ordered MoTe₀.₅S₁.₅ in P3m1 by HSE06 -> calculated bandgap energy 0.57 eV
PbBa₂O₃ in P2₁/c by HSE06 -> calculated bandgap energy 3.51 eV